Calculated properties

## Zr2PdAl3 (R-3m)
HISS results
density of states within about 0.4 eV of the Fermi level: 0.587 states/eV per atom

## intermetallic TiNb2Al9 (Fmmm), Ge dopant on an Al site (GeAl) (site 4 of 4), 1-in-27 replacement
rMS-RPBEl results
density of states within about 0.4 eV of the Fermi level: 0.254 states/eV per atom

## lanthanum palladium silver antimonide La2Pd4AgSb3 (C222), Bi dopant on a Sb site (BiSb) (5-fold site), 1-in-9 replacement
r2SCAN results
density of states within about 0.4 eV of the Fermi level: 0.388 states/eV per atom

## intermetallic Zr2PtAu3 (P4mm), Hf dopant on a Zr site (HfZr) (next to 6 Au and 4 Pt), 1-in-8 replacement
r2SCAN results
density of states within about 0.4 eV of the Fermi level: 0.370 states/eV per atom

## intermetallic Y3ZnAl2 (P4/mmm), Ga dopant on an Al site (GaAl), 1-in-8 replacement
HSE06 results
density of states within about 0.4 eV of the Fermi level: 0.401 states/eV per atom

## intermetallic SrCa2LaIr (P2/m), Pt dopant on an Ir site (PtIr), 1-in-6 replacement
HSE06 results
density of states within about 0.4 eV of the Fermi level: 0.605 states/eV per atom

## intermetallic HfScMn4Al8 (P4/mmm)
MS1 results
density of states within about 0.4 eV of the Fermi level: 0.521 states/eV per atom
spin polarisation near the Fermi level: -11.14 %
largest spin moment on one atom: 2.559 μB

## Y8C3N (R-3m)
BEEF-vdW results
density of states within about 0.4 eV of the Fermi level: 0.796 states/eV per atom

## ordered SnS1.5Te0.5 (P3m1), Ge dopant on a Sn site (GeSn) (next to 3 S and 3 Te), 1-in-8 replacement
HSE06+D3(BJ) results
density of states within about 0.4 eV of the Fermi level: 0.177 states/eV per atom

## TaIrRhZn (I-4m2)
HSE06 results
density of states within about 0.4 eV of the Fermi level: 0.226 states/eV per atom

## calcium vanadium antimonide CaV3Sb4 (Fmmm), Sn dopant on a Sb site (Sn_Sb) (6-fold site), 1-in-16 replacement
PBEsol results
density of states within about 0.4 eV of the Fermi level: 0.724 states/eV per atom

## Y2Pd6B (P4/mmm), neutral B vacancy, 36-atom cell
HISS results
density of states within about 0.4 eV of the Fermi level: 0.187 states/eV per atom

## lanthanum cobalt antimonide La3Co3Sb (P63/m), Ge dopant on a Sb site (GeSb), 1-in-4 replacement
r²SCAN+rVV10 results
remark: doubtful: the cells may differ in a second way, such as a distortion that only some of them made, so their differences needn't come from the stated change
density of states within about 0.4 eV of the Fermi level: 0.824 states/eV per atom
spin polarisation near the Fermi level: -32.88 %
net spin moment of the cell: 11.26 μB
largest spin moment on one atom: 1.676 μB

## intermetallic AgCu5Zn4 (P4/mmm)
vdW-DF2 results
remark: doubtful
density of states within about 0.4 eV of the Fermi level: 0.270 states/eV per atom

## AlB2-type magnesium diboride (P6/mmm), Nb dopant on a Mg site (NbMg), 25% Nb substitution
LDA results
density of states within about 0.4 eV of the Fermi level: 0.292 states/eV per atom

## intermetallic PdAu6Cu (P4/mmm), neutral antisite Au on the Cu sublattice (AuCu), 32-atom supercell
LDA results
density of states within about 0.4 eV of the Fermi level: 0.307 states/eV per atom

## intermetallic TiIr2Ga (I4/mmm), neutral antisite Ir on the Ga sublattice (IrGa), 32-atom supercell
HSE06 results
density of states within about 0.4 eV of the Fermi level: 0.254 states/eV per atom

## SrAuSbSe3 (P21/m)
PBEsol results
density of states within about 0.4 eV of the Fermi level: 0.102 states/eV per atom

## intermetallic La5AgSn2 (I4/mmm), neutral antisite La on the Sn sublattice (LaSn), 32-atom supercell
LDA results
density of states within about 0.4 eV of the Fermi level: 1.081 states/eV per atom

## V15Co (Cmmm)
SOGGA results
density of states within about 0.4 eV of the Fermi level: 1.452 states/eV per atom

## tetragonal cesium superoxide (I4/mmm), neutral N in an interstitial position (N_i), 24-atom supercell
r2SCAN results
density of states within about 0.4 eV of the Fermi level: 1.235 states/eV per atom

## Ta4C2SbAs (P-6m2), Si substituting for As, 1 in 4
r²SCAN+D3(BJ)-ATM+SOC results
density of states within about 0.4 eV of the Fermi level: 0.344 states/eV per atom

## intermetallic BaZn2Al (R-3m), neutral vacancy on the Al sublattice (VAl), 32-atom supercell
PBEsol results
density of states within about 0.4 eV of the Fermi level: 0.648 states/eV per atom

## 2H-NbSe2 (P63/mmc), Ti substituting for Nb, 1 in 8
r²SCAN+rVV10 results
remark: doubtful: the cells may be in different spin or electronic states, so their differences needn't come from the stated change
density of states within about 0.4 eV of the Fermi level: 0.365 states/eV per atom

## intermetallic CaPtAl2 (R3m), Cd dopant on a Ca site (CdCa), 1-in-8 replacement
r2SCAN results
remark: doubtful
density of states within about 0.4 eV of the Fermi level: 0.347 states/eV per atom

## intermetallic Ca3La2 (R-3m), neutral H in an interstitial position (H_i), 35-atom supercell
HSE06 results
density of states within about 0.4 eV of the Fermi level: 0.995 states/eV per atom

## intermetallic Mg4In4Sn (I4/mmm), neutral native Mg interstitial (Mg_i), 27-atom supercell
r²SCAN+rVV10 results
density of states within about 0.4 eV of the Fermi level: 0.354 states/eV per atom

## cubic Laves phase ZrMo2, Nb dopant on a Zr site (NbZr), 1-in-8 replacement
LAK results
density of states within about 0.4 eV of the Fermi level: 0.527 states/eV per atom

## Ca2BN (C2/m)
MS0 results
density of states within about 0.4 eV of the Fermi level: 0.294 states/eV per atom

## intermetallic BaPd3Ga2 (P6/mmm)
WC results
density of states within about 0.4 eV of the Fermi level: 0.331 states/eV per atom

## TaMo2CrN2 (P4mm), O substituting for N (next to 4 Cr, 1 Mo and 1 Ta), 1 in 8
r²SCAN+rVV10 results
density of states within about 0.4 eV of the Fermi level: 0.382 states/eV per atom
spin polarisation near the Fermi level: 27.65 %
net spin moment of the cell: 8.488 μB
largest spin moment on one atom: 2.505 μB

## La3GeSe2 (Immm), neutral native Se interstitial (Se_i), 30-atom supercell
HSE06 results
density of states within about 0.4 eV of the Fermi level: 0.267 states/eV per atom